DFT results

[r2SCAN+rVV10] lone Pt atom adsorbed on Ta(110) with both in-plane lattice constants expanded by 3% (remark: the program warned about an electronic state): d_min(adatom–Ta) at the saddle point of the lowest-energy hopping path = 2.48 angstrom, Δz from the clean surface's topmost atom, at the saddle point of the hop with the lowest activation energy = 1.89 angstrom, Bader charge at the saddle point of the lowest-barrier hop = -1.04 e, magnitude of the Hirshfeld atomic spin population N↑ − N↓ of the adatom at the easiest hop's saddle point = 0.00 μ_B